Simulation summary

tetragonal Pd8TaIn7 (space group I4mm, No. 107), closely spaced dopants by GGA-PBEsol -> density of states within about 0.4 eV of the Fermi level 0.445 states/eV per atom
rhombohedral Al2Mo5 (space group R-3m, No. 166) by r2SCAN+D3(BJ) -> density of states within about 0.4 eV of the Fermi level 0.768 states/eV per atom
Mg2HgZnS4 (space group I-42m) by r2SCAN+D3(BJ)-ATM+SOC -> hole mass (harmonic mean over directions) 0.506 m_e
orthorhombic Fe2Co5Si (space group Pbam, No. 55), neutral silicon-on-iron antisite defect, 32-atom host supercell by r2SCAN meta-GGA -> density of states within about 0.4 eV of the Fermi level 0.589 states/eV per atom, spin polarisation near the Fermi level -39.26 %, net spin moment of the cell 48.26 μB, largest spin moment on one atom 3.035 μB